Calculated properties

a ZnSeTe (18.75% Te)/SiGe (93.75% Ge) heterostructure grown on GaAs(110) was studied in HSE06 with spin–orbit coupling, where its ΔE_v (ZnSe0.8125Te0.1875 relative to Si0.0625Ge0.9375) equals -1.117 eV, its theoretical energy gap of ZnSe0.8125Te0.1875 equals 2.020 eV and its theoretical energy gap of Si0.0625Ge0.9375 equals 0.736 eV.

Within HSE06 with spin–orbit coupling, a Ge/Al0.1875Ga0.8125P0.5Sb0.5 heterostructure grown on Ge(110) is found to have a ΔE_v (Ge relative to Al0.1875Ga0.8125P0.5Sb0.5) of 0.318 eV, a theoretical energy gap of Ge of 0.716 eV and a theoretical energy gap of Al0.1875Ga0.8125P0.5Sb0.5 of 1.050 eV.

a Sr0.5Pb0.5Sn0.25Ge0.75O3/CaHf0.5Sn0.5O3 heterostructure grown on KTaO3(001) was studied in a dielectric-dependent hybrid with spin–orbit coupling, where its ΔE_v (Sr0.5Pb0.5Sn0.25Ge0.75O3 relative to CaHf0.5Sn0.5O3) equals 1.163 eV, its theoretical energy gap of Sr0.5Pb0.5Sn0.25Ge0.75O3 equals 1.859 eV and its theoretical energy gap of CaHf0.5Sn0.5O3 equals 6.796 eV.

Within a dielectric-dependent hybrid with spin–orbit coupling, a β-(In0.125Ga0.875)2O3/β-Al0.5In0.25Ga1.25O3 heterostructure grown on β-Al0.5In0.25Ga1.25O3(010) (remark: this method failed a lab check: barrier for holes) is found to have a ΔE_v (β-(In0.125Ga0.875)2O3 relative to β-Al0.5In0.25Ga1.25O3) of -0.122 eV.